First-principles data

Compound, Space group, Case, Functional, IP [eV]
lead metastannate(100) surface, C2/m, film thickness 12.5 Å, DFT (LDA), 6.8